crystal & space group & lab value & functional & magnetic moment [μB per atom] \\
\hline
chromium arsenide (CrAs) & #194 & CrAs (zincblende, F-43m): saturation moment per atom = 1.5 μB (film, 300 K, epitaxial on GaAs(001), field in plane, SQUID magnetometry) & r²SCAN & 0.00 \\
AlCoZnO4 & #74 & - & r²SCAN & 0.00 \\
Bi8Cu2LiSb & #164 & - & r²SCAN+rVV10 & 0.00 \\
VMnRuSi & F-43m & - & r²SCAN & 0.00 \\